Computed values

- CoF6Mg (C2/m), no spin: r2SCAN+U calculated bandgap 0.0 eV
- (0001) GaGe5Mn6Sc surface (P-6m2): r2SCAN surface energy per unit area 1.5 J m⁻²
- CaMgSi (calcium magnesium silicide) (P4/nmm), (001)-oriented surface: r2SCAN ionization potential (IP) 2.2 eV
- (110) H3LiPd surface (Pm-3m): r2SCAN surface energy per unit area 0.8 J m⁻²